Crystal; Symmetry; Functional; Volume per atom [Å^3/atom]
Mg2Zn4Se5Te; No. 8; DFT-HSE06; 25.1